Cd2Gd2NiPtGe4 (space group C222) was studied in DFT-PBEsol, where its N(E) within ~0.4 eV of E_F equals 0.648 states/eV per atom, its spin polarization ratio near the Fermi energy equals -57.69 %, its Voigt–Reuss–Hill shear modulus equals 45.23 GPa, its E_VRH equals 118.5 GPa, its frequency of the highest optical mode at Γ in the computed cell equals 278.1 cm^-1 and its max. atomic spin moment m_s equals 6.970 μ_B.
Within r²SCAN+D3(BJ), Ba2LaTaO6 (space group C2/m) (under biaxial strain of -1% in the (001) plane) is found to have a low-frequency dielectric constant of 33.2. In experiments on unstrained Ba(La0.5Ta0.5)O3 (alloy), the static permittivity is 27.1 (ceramic, at 8.7 GHz).
Al2PAsO8 (space group Cmmm) (shear strain of +3.6% between the [001] and [100] directions) was studied in DFT-HSE06, where its lowest ω_opt(Γ) (< 0 if imaginary) equals 192.5 cm^-1.
BaPdGa3 (space group I4mm) was studied in TM, where its N(E) within ~0.2 eV of E_F equals 0.467 states/eV per atom.